Formula & Space group & System & Method & Remark & Density of states within about 0.4 eV of the Fermi level [states/eV per atom] \\
\hline
WRu3O8 & P2/m & (001) biaxial strain, ε∥ = +4.5%, ε⊥ = 0 & optB86b-vdW & doubtful: the average over energy may be far from the value at the Fermi level itself, and can even change the other way & 0.718 \\